monoclinic HfO2, H_i–H_i center, net spin 1 μB at charge +1 and 0 μB at charge 0, in a metastable form at charge +1 | HSE06 + one-dimensional multiphonon theory (remark: one charge is never the lowest (negative U); one vibration describes it poorly; the host also self-traps holes; from an extrapolated curve; other routes probably dominate; such values missed their lab check badly, and real capture can be far faster) | hole trapping cross-section at 300 K, direct multiphonon mechanism, trap charge 0 before capture 8.6e-19 cm² | hole trapping cross-section at 150 K, direct multiphonon mechanism, trap charge 0 before capture 8e-19 cm² | hole trapping cross-section at 450 K, direct multiphonon mechanism, trap charge 0 before capture 1.2e-18 cm² | hole capture coefficient C_p at 300 K by direct multiphonon capture, initial charge state 0 5.7e-12 cm³/s | E_a of the hole-capture cross-section σ_p(T) around 300 K (initial charge state q = 0) 0.02 eV
GaN, Vac_Ga–F_N center, net spin 1 μB at charge 0 and 0 μB at charge -1 | r²SCAN + one-dimensional multiphonon theory with HSE06 coupling (remark: other routes probably dominate; depends on where the coupling is taken; such values missed their lab check badly, and real capture can be far faster) | direct nonradiative multiphonon electron capture cross section at T = 300 K, initial charge state 0 3.1e-22 cm²